ωB97X-D3(BJ) gives the gas-phase oxidative addition Rh(EtCp) + HF → RhH(EtCp)F a separation in the product of the fluorine and hydrogen atoms whose bond was cleaved of 2.42 Å, a MBO of the broken F–H bond in the product of 0.00, a r_Rh–F (new bond, product geometry) of 1.93 Å, a Mayer bond order of the new Rh-F bond in the product of 0.62, a r_Rh–H (new bond, product geometry) of 1.56 Å and a Mayer bond order of the new Rh-H bond in the product of 0.92.